[r2SCAN-D4//ωB97X-D3(BJ)] gas-phase ligand exchange between Si(CH3)2(OCH3)2 and Al(CH3)3 to form Si(CH3)3(OCH3) and Al(CH3O)(CH3)2 (remark: not checked against measurements): ΔrH(298 K) = -27.5 kJ/mol
[PBE0-D3(BJ)//ωB97X-D3(BJ)] the gas-phase protolysis MoCl5 + PH3 → Mo(PH2)Cl4 + HCl (remark: the same calculation in ωB97M-V missed its lab check on transition metals' reaction enthalpies): ΔrH(298 K) = 7.8 kJ/mol
[r2SCAN-D4//ωB97X-D3(BJ)] protonolysis reaction ScCl2I(g) + HI(g) → ScClI2(g) + HCl(g) (remark: the same calculation in ωB97M-V missed its lab check on transition metals' reaction enthalpies): ΔrH(298 K) = 11.6 kJ/mol
[ωB97M-V//ωB97X-D3(BJ)] gas-phase ligand exchange between NbI5 and SiH2Cl2 to form NbHI4 and SiHCl2I (remark: not checked against measurements): ΔrH(298 K) = -6.8 kJ/mol, Gibbs free energy of the products relative to the reactants at 100 °C and 1 bar = -13.0 kJ/mol, Gibbs free energy of the products relative to the reactants at 200 °C and 1 bar = -15.0 kJ/mol, Gibbs free energy of the products relative to the reactants at 300 °C and 1 bar = -17.1 kJ/mol, Gibbs free energy of the products relative to the reactants at 400 °C and 1 bar = -19.3 kJ/mol
[r2SCAN-D4//ωB97X-D3(BJ)] gas-phase ligand exchange Ru(CH2CHCH2)2(cod) + SiH3N(CH3)2 → Ru(CH2CHCH2)(N(CH3)2)(cod) + SiH3CH2CHCH2, cod: 1,5-cyclooctadiene (remark: not checked against measurements): ΔrH(298 K) = 137.0 kJ/mol
[PW6B95-D3(BJ)//ωB97X-D3(BJ)] gas-phase oxidative addition of SiHCl3 to PtCl2(CO) to form PtH(SiCl3)Cl2(CO) (remark: the same calculation in ωB97M-V missed its lab check on transition metals' reaction enthalpies; a species has a lower, rearranged form): ΔrH(298 K) = -107.3 kJ/mol
[CCSD(T)//ωB97X-D3(BJ)] protonolysis reaction MoF6(g) + CH3SH(g) → Mo(CH3S)F5(g) + HF(g) (remark: the same calculation in ωB97M-V missed its lab check on transition metals' reaction enthalpies): ΔrH(298 K) = 12.5 kJ/mol
[ωB97M-V//ωB97X-D3(BJ)] the gas-phase insertion Ta(CH3)3Cl2 + SiHCl → Ta(SiHCl2)(CH3)3Cl (remark: this method missed its lab check on transition metals' reaction enthalpies): ΔrH(298 K) = -119.2 kJ/mol, Gibbs free energy of the products relative to the reactants at 100 °C and 1 bar = -56.4 kJ/mol, Gibbs free energy of the products relative to the reactants at 200 °C and 1 bar = -39.7 kJ/mol, Gibbs free energy of the products relative to the reactants at 300 °C and 1 bar = -23.2 kJ/mol, Gibbs free energy of the products relative to the reactants at 400 °C and 1 bar = -7.0 kJ/mol
[PW6B95-D3(BJ)//ωB97X-D3(BJ)] protonolysis reaction Ta(CH3O)2Cl3(g) + CH3OH(g) → Ta(CH3O)3Cl2(g) + HCl(g) (remark: the same calculation in ωB97M-V missed its lab check on transition metals' reaction enthalpies): ΔrH(298 K) = -4.1 kJ/mol
[PBE0-D3(BJ)//ωB97X-D3(BJ)] gas-phase silylation Ni(acac)2 + SiH2Cl2 = Ni(SiHCl2)(acac) + Hacac, Hacac: acetylacetone (enol), acac: acetylacetonate (remark: not checked against measurements; a ground state's spin is unsure; an atom bridges the metal and another atom in the product): ΔrH(298 K) = 127.1 kJ/mol
[ωB97M-V//ωB97X-D3(BJ)] gas-phase ligand exchange NiCl2 + SiH3N(CH3)2 → Ni(N(CH3)2)Cl + SiH3Cl (remark: not checked against measurements): ΔrH(298 K) = 20.4 kJ/mol, Gibbs free energy of the products relative to the reactants at 100 °C and 1 bar = 18.4 kJ/mol, Gibbs free energy of the products relative to the reactants at 200 °C and 1 bar = 17.8 kJ/mol, Gibbs free energy of the products relative to the reactants at 300 °C and 1 bar = 17.2 kJ/mol, Gibbs free energy of the products relative to the reactants at 400 °C and 1 bar = 16.7 kJ/mol
[r2SCAN-D4//ωB97X-D3(BJ)] gas-phase reaction Ru(EtCp)(dmpd) + Si(NH2)4 → Ru(EtCp)(NH2) + Si(NH2)3(CH(C(CH2)(CH3))2), second reactant: a molecular model of an amino group; surface modeled: silicon nitride; dmpd: 2,4-dimethylpentadienyl (remark: not checked against measurements): ΔrH(298 K) = 298.9 kJ/mol
[CCSD(T)//PBE0-D3(BJ)] the gas-phase reaction CuO → Cu + O (remark: not checked against measurements; a large T1 diagnostic; the program warned about an electronic state): ΔrH(298 K) = 274.1 kJ/mol
[PBE0-D3(BJ)//ωB97X-D3(BJ)] gas-phase protolysis SiH(N(CH3)2)3 + PH3 → CH3N(CH3)SiH(PH2)N(CH3)CH3 + HN(CH3)2: ΔrH(298 K) = 42.0 kJ/mol
[PW6B95-D3(BJ)//ωB97X-D3(BJ)] gas-phase abstraction Ti(N(CH3)2)3Cp + CH3 → Ti(CH3NCH2)(N(CH3)2)2Cp + CH4 (remark: the same calculation in ωB97M-V missed its lab check on transition metals' reaction enthalpies): ΔrH(298 K) = -110.9 kJ/mol
[ωB97M-V//ωB97X-D3(BJ)] gas-phase protolysis Ti(N(CH3)2)2Cl2 + N2H4 → Ti(N(CH3)2)(NH2NH)Cl2 + HN(CH3)2 (remark: this method missed its lab check on transition metals' reaction enthalpies): ΔrH(298 K) = -24.7 kJ/mol, Gibbs free energy of the products relative to the reactants at 100 °C and 1 bar = -23.0 kJ/mol, Gibbs free energy of the products relative to the reactants at 200 °C and 1 bar = -23.0 kJ/mol, Gibbs free energy of the products relative to the reactants at 300 °C and 1 bar = -23.1 kJ/mol, Gibbs free energy of the products relative to the reactants at 400 °C and 1 bar = -23.2 kJ/mol